Calculated properties

Cu11Mg2BeInSn5Te20 [I-4, No. 82] by r2SCAN+rVV10 → bulk modulus B 53 GPa